{"formula": "a free-standing (-111) film of 6 cation layers cut from monoclinic (P21/c) ZrO2", "case": "bare, doped with 2 Sm for Zr and 1 O vacancy per 44 Å² cell, dopants in the second cation layer", "xc": "LDA on r2SCAN+rVV10 geometries", "remark": "not checked against measurements; includes a move of the O vacancy to the surface", "energy of solution of Sm from cubic bixbyite Sm2O3, releasing monoclinic ZrO2 [eV per Sm]": 0.011, "doping-induced change in the vacuum level difference (dopant-side surface minus opposite surface) [eV]": -0.26}